DFT results

compound; case; functional; remark; isotropic component of the ¹⁷O hyperfine tensor [MHz]; principal value of A(¹⁷O) with the smallest magnitude [MHz]; intermediate-magnitude principal component of the oxygen-17 hyperfine interaction [MHz]; largest-magnitude ¹⁷O A-tensor principal component [MHz]
amorphous In-Ga-Zn oxide (In:Ga:Zn = 5:1:6); "O atom (neighbours Zn at 2.05 Å (which has 4 O), In at 2.15 Å (6 O), In at 2.20 Å (5 O), In at 2.31 Å (5 O); 3.27 Å from the defect) at an O vacancy holding one H (charge 0; as H on metal; the missing O was bonded to 1 In, 1 Ga and 2 Zn; nearest metals Ga at 1.6 Å, In at 2.0 Å, Zn at 2.6 Å, Zn at 2.7 Å and Zn at 2.7 Å)"; LAK on r2SCAN geometries; "not checked against measurements; a learned potential made the glass; it may ionize in a larger cell; this form is never the stable one in HSE06"; -58.0; -48.3; -48.5; -77.2
amorphous InGaZnO4 of low density (4.75 g/cm³); "O atom (neighbours Zn at 1.88 Å (which has 3 O), Zn at 1.95 Å (4 O), In at 2.10 Å (3 O); 4.09 Å from the defect) at an O vacancy holding one H (charge 0; as H on metal; the missing O was bonded to 2 In and 1 Zn; nearest metals In at 2.1 Å, Zn at 2.2 Å, In at 2.4 Å, Ga at 3.1 Å and Ga at 3.8 Å)"; LAK on r2SCAN geometries; "not checked against measurements; a learned potential made the glass; it may ionize in a larger cell; this form is never the stable one in HSE06"; -98.0; -85.0; -86.0; -125
amorphous Ga-Zn mixed oxide with a molar Ga-to-Zn ratio of 1:2; "O atom (neighbours Ga at 1.83 Å (which has 4 O), Zn at 1.90 Å (3 O), Zn at 2.00 Å (5 O); 2.53 Å from the defect) at an O vacancy (charge +1; the missing O was bonded to 2 Ga and 1 Zn; nearest metals Zn at 1.4 Å, Ga at 2.1 Å, Ga at 2.5 Å, Ga at 2.7 Å and Ga at 3.3 Å)"; r2SCAN; "not checked against measurements; a learned potential made the glass; this form is never the stable one in HSE06"; -69.0; -57.2; -57.6; -92.3
amorphous Ga2O3 (a-Ga2O3); "O atom (neighbours Ga at 1.83 Å (which has 4 O), Ga at 1.91 Å (5 O), Ga at 2.05 Å (5 O); 2.73 Å from the defect) at an O vacancy holding one H (charge 0; as H on metal; the missing O was bonded to 4 Ga; nearest metals Ga at 1.7 Å, Ga at 2.2 Å, Ga at 2.2 Å, Ga at 2.3 Å and Ga at 3.4 Å)"; r2SCAN; "not checked against measurements; a learned potential made the glass; this form is never the stable one in HSE06"; -96.0; -88.0; -88.0; -113